Simulation summary

When thermal ALD of Rh on Rh(111) from RhF6, then CH3CH2OH (doses: 10 Pa for 2 s then 100 Pa for 10 s, with 5 s purges) is calculated with a mean-field microkinetic model on r²SCAN+rVV10//rev-vdW-DF2 (worse than guessing on published processes) (remark: this model missed its lab check; saturation is unsure, as dense layers rebuild the surface; the slab's lower magnetic state isn't used; self-limited growth; the outcome rests on a by-product's vapour pressure, which is very unsure), the net Rh loading per cycle at T = 200 °C is 0.46 atoms/nm².